According to DFT (r2SCAN), Sr7Ir4O19 in P-1 (remark: has imaginary modes) has a most imaginary phonon frequency of -27 cm-1, a highest phonon frequency of 781 cm-1 and a highest longitudinal phonon frequency at gamma of 777 cm-1.